First-principles data

| compound | symmetry | case | theory | remark | result |
|---|---|---|---|---|---|
| amorphous LaAlO3 | - | reaction La-O + H2 → La-H + H-O of one molecule with one La-O bond, at one 2.5 Å bond picked as typical, with the attacked La bonded to 8 O, and the leaving O to 1 Al and 3 La at angles of 92°, 98° and 104° to the bond | r2SCAN+rVV10 | not checked against measurements; a learned potential made the glass; other bonds change too; the search is unsure in glasses with a metal; includes a lasting rearrangement of the glass | E(pre-reaction complex) − E(empty glass) − E(free molecule) 1.01 eV |
| otherwise hydrogen-covered diamond (111) surface | - | reaction SiH3* → SiH2* + H* (decomposition of an adsorbed fragment; the group's H moves to a surface C atom that is two bonds from its site) at two neighbouring top atoms (C-SiH3 and bare C), cell area 0.88 nm² | HSE06-D3(BJ)//r2SCAN+rVV10 with a ωB97M-V cluster correction | not checked against measurements | energy change of the reaction -0.45 eV |
| amorphous In-Ga-Zn oxide (In:Ga:Zn = 5:1:6) | - | O atom (neighbours Zn at 1.94 Å (which has 4 O), Zn at 2.08 Å (5 O), In at 2.12 Å (6 O)), defect-free, quenched sample 7 | HSE06 ΔSCF on r2SCAN geometries | not checked against measurements; a learned potential made the glass | O 1s chemical shift in binding energy, referenced to the average of all O sites in the defect-free film -0.55 eV |
| rhombohedral molybdenum disulfide | - | point defect Au$_{Mo}$ | r2SCAN+rVV10 | - | Bader charge of the Au atom in charge state -2 0.29 e |
| hydroxylated (0001) slab of wurtzite ZnO (bridging OH: 5.6 nm⁻²) | - | surface Zn atom (bonded to 4 O; 1.3 Å below the adsorbate-free surface's top heavy atom; Zn-O 1.97 to 2.08 Å; one of 2 alike) beside reacted SiH4 (split into SiH3 (on O) and H (on Zn)), surface coverage 0.92 nm⁻² | PBEsol ΔSCF on r2SCAN+rVV10 geometries | its lab check passed, but had no case like this; the slab has an unscreened polarization field; the slab's own field lowers the top's lines by roughly 0.2 eV against the substrate's; its calibration, in a metal, may not carry over; other products may be lower | binding energy E$_b$ of the zinc 2p3/2 level with respect to the vacuum level of the surface without adsorbates (calibrated to one measured line) 1024.62 eV |
| tungsten | Im$\bar{3}$m | ordered alloy with Te substituting for 1 of 16 W atoms, W$_{15}$Te cell in Pm-3m, no net charge | DFT (PBEsol) | - | average cell edge a reduced to the host unit cell 3.168 angstrom |
| ordered Hf$_{0.5}$Zr$_{0.5}$O$_2$ | Pc | La$_{Zr}$–Sc$_{Hf}$ pair, polar orthorhombic phase, Hf and Zr in alternate (001) planes, charge -1, spin 1/2, about C1 symmetry, nucleus: O with 1 O at 2.09 Å, 1 Sc at 2.09 Å, 1 Zr at 2.09 Å and 1 La at 2.31 Å, with the most spin | HSE06 hybrid DFT | this charge is never the stable one | isotropic ¹⁷O HFCC -62.0 MHz; ¹⁷O anisotropic HFCC A$_{aniso}$ (A∥ = A$_{iso}$ + 2A_aniso) -88.8 MHz; quadrupolar coupling constant χ of oxygen-17 -9.40 MHz; asymmetry of the EFG tensor 0.28; Voronoi atomic spin population ρ 0.546 electrons; site-projected net spin of s character (PAW sphere) 0.011 electrons |
| a-SiO$_2$ (4.1 OH/nm²) | - | N atom (in a molecule with no bond to the surface; bonded to 2 H and C; accepting an H bond from O, donating an H bond to O) of intact adsorbed MeNH2, surface coverage 0.69 nm⁻² | r2SCAN on r2SCAN+rVV10 geometries | one small patch, and a learned potential made the glass; the surface is metastable, as it has a lower form | Bader atomic charge q(N) in the electronic ground state -1.22 e; Bader charge on N in the core-hole state, including the charge of the hole -1.24 e; core-hole-induced increase in the adsorbate's Bader electron count (overestimates CT) 0.16 |
| otherwise H-terminated Si(001)-2×1 | - | band of the Si-B stretch of BH2 bonded to two Si (one mode per cell) at the reacting site after the step BH3(g) → BH2* + H* (at neighbouring atoms of two dimers in one row (bare Si and bare Si)), 2.4 nm² surface cell | r2SCAN+rVV10 | not checked against measurements; the product may have lower forms | infrared intensity I$_⊥$ (per cell, field perpendicular to the surface plane) 0.0 km/mol |
| amorphous InGaZnO_x (In/Ga/Zn molar ratio 1/2/1) | - | O atom (of those within 4 Å) whose 1s level changes most at an O vacancy (charge 0) | LAK ΔSCF on r2SCAN geometries | not checked against measurements; a learned potential made the glass; some sites include a lasting rearrangement of the glass | mean core-level binding-energy shift ΔE$_B$ of O 1s (4 sites bonded to 1 In and 2 Ga, zero at the O average of the defect-free film) 0.16 eV; average O 1s binding energy shift of the 9 O atoms coordinated by 1 In, 1 Ga and 1 Zn, with respect to the O average in the defect-free film -0.32 eV; average O 1s binding energy shift of the 3 O atoms coordinated by 1 In, 1 Ga and 2 Zn, with respect to the O average in the defect-free film -0.18 eV |
| monoclinic hafnium oxide | - | Ta$_{Hf}$–Y$_{Hf}$ pair, most stable configuration of each charge state | r2SCAN meta-GGA | its two charges lie on unlike sites or axes; not checked against measurements | acceptor ionization energy (0/-1) 4.07 eV; pressure coefficient of the energy separation from the VBM up to the (0/-1) level 16 meV/GPa; linear pressure coefficient of E$_{CBM}$ − ε(0/-1) -11 meV/GPa |
| hexagonal lanthanum oxide | - | Hf$_{La}$–Hf$_{La}$ pair, charge -1, spin 1/2, about C1 symmetry, nucleus: La with 7 O at 2.31 to 2.79 Å, 3.84 Å from the atom with the most spin | r2SCAN on HSE06 geometries | this charge is never the stable one; the cell is far too small for this state; the isotropic part lacks core polarization | ¹³⁹La isotropic hyperfine coupling constant 19.8 MHz; lanthanum-139 axial hyperfine parameter b (with A∥ = a + 2b) -0.36 MHz |